Bi1 Cr1 F2 O2 [C2/c, no. 15] / PBE+U / V/N 14 Å³ per atom
V2WMoTe8 [Pmm2], -1.5% biaxial strain in the (010) plane / rev-vdW-DF2 / V/N 24 Å³ per atom
Ca3 Mn2 O9 Ti1 [P-3m1, no. 164] / PBE+U / V/N 11 Å³ per atom
Mg1 O2 Sn1 [Pmn21, no. 31] / PBEsol / V/N 15 Å³ per atom
Pb2 S2 Se1 Sn1 [Imm2, no. 44], uniaxial [100] strain of +2% / PBEsol / V/N 26 Å³ per atom
Gd1 In1 N2 [R-3m, no. 166], biaxially strained by +3% in the (0001) plane / PBE / V/N 15 Å³ per atom
In2 P1 Sb1 [P-4m2, no. 115], at p = 3 GPa / rSCAN / V/N 29 Å³ per atom
V2Fe8Co13B6 [Fm-3m] / PBE / V/N 10 Å³ per atom